Computed values

| Crystal | System | Method | Remark | ¹⁷O NMR quadrupolar coupling parameter C_Q [MHz] | Electric-field-gradient (EFG) asymmetry η |
|---|---|---|---|---|---|
| amorphous InGaZnO4 of low density (4.75 g/cm³) | O atom (bonded to 2 In and 1 Zn at 1.87 to 2.24 Å), defect-free, quenched sample 8 | DFT-r2SCAN | such values missed their lab check; a learned potential made the glass | 4.48 | 0.42 |